Q: What does a mean-field microkinetic model on r2SCAN+rVV10//rev-vdW-DF2 (worse than guessing on published processes) give for thermal ALD of Mo on Mo(110) using Mo(PF3)6 and (CH3)3CNH2 (doses: 10 Pa for 2 s then 100 Pa for 10 s, with 5 s purges) (remark: this model missed its lab check; no growth of Mo, with solid MoC favoured; that may be false, as this functional puts deposition too far uphill)?
A: The net Mo growth per cycle (100 °C) is 0.00 atoms/nm², the net Mo growth per cycle (200 °C) is 0.00 atoms/nm², the net Mo growth per cycle (300 °C) is 0.00 atoms/nm² and the net Mo growth per cycle (400 °C) is 0.00 atoms/nm².